A surface Al atom (bonded to 3 O, and to 2 Cl of the adsorbate; 0.5 Å above the adsorbate-free surface's top heavy atom) beside reacted Si2Cl6 (split into Cl5Si2 (on Al and O) and Cl (on Al)) on bare α-Al2O3(0001) (coverage 0.73 per nm²) was studied in r2SCAN ΔSCF on r2SCAN+rVV10 geometries (remark: its lab check passed, but had no case like this; other products may be lower), where its binding energy offset of the aluminum 2p3/2 photoemission peak from the substrate's own peak equals 0.61 eV, its ΔBE_initial(Al 2p3/2) vs. substrate peak equals 0.53 eV and its final-state (screening) contribution to the Al 2p3/2 binding energy shift from the substrate line equals 0.08 eV.